Fe6 Ni1 Pd1 Pt4 (#139) / hybrid DFT (HSE06) / formation energy -0.44 eV/atom
Ba2 S6 Ti1 Zr1 (#225) / DFT (PBEsol) / formation energy -1.80 eV/atom